Simulation summary

* rutile SnO2 [P42/mnm], N on O's site next to Nb on Sn's site, charge 0, atom: Nb with 1 N at 1.86 Å and 5 O at 2.02 to 2.19 Å, part of the defect: r2SCAN ΔSCF (remark: such values missed their lab check, which had only other elements) core-level Nb 3d binding-energy shift (relative to Nb on Sn's site at charge +1) -1.31 eV, initial-state part of the Nb 3d shift (relative to Nb on Sn's site at charge +1) -1.30 eV, final-state (screening) part of the Nb 3d shift (relative to Nb on Sn's site at charge +1) -0.01 eV